Q: What does MACE-MPA-0 (machine-learned potential) give for ordered Ba0.5Ca0.5PdSi (space group #99)?
A: The compression modulus is 33 GPa.

Task: estimate the PET-OMat-S (machine-learned potential) result for Sc4NiPt2Au (space group #166).
Answer: compression modulus 116 GPa

Q: What does MACE-MPA-0 (machine-learned potential) give for Ag4In2SnSb (space group Pm) (remark: doubtful: it relaxed to a cell whose proportions differ from the given one's by over 8%)?
A: The compression modulus is 51 GPa.

Task: estimate the DFT-HSE06 result for CoAg7 (space group #225) (remark: not the ground state).
Answer: compression modulus 92 GPa

Q: What does PET-OMat-S (machine-learned potential) give for Ir2Rh3Ag (space group #156)?
A: The compression modulus is 221 GPa.

Q: What does B3LYP give for Co2BO3F (space group #167) (remark: not the ground state)?
A: The compression modulus is 84 GPa.

Task: estimate the EAM (force field) result for Ag8Al (space group #139).
Answer: compression modulus 100 GPa

Task: estimate the DFT-r2SCAN result for K2PbCl4 (space group #12).
Answer: compression modulus 17 GPa

Task: estimate the SevenNet-0 (machine-learned potential) result for TiMoTaO6 (space group #163).
Answer: compression modulus 164 GPa

Task: estimate the PET-OMAD-S (machine-learned potential) result for ordered Mg1.5Zn0.5Cu (space group #65).
Answer: compression modulus 65 GPa

Q: What does PET-MAD-S 1.6 (machine-learned potential) give for Nb2GaSn3 (space group #43)?
A: The compression modulus is 88 GPa.

Q: What does DFT-PBEsol give for KTaO3 (space group #65)?
A: The compression modulus is 142 GPa.
In experiments on KTaO3 (cubic perovskite, Pm-3m), the bulk modulus is 235 GPa (adiabatic).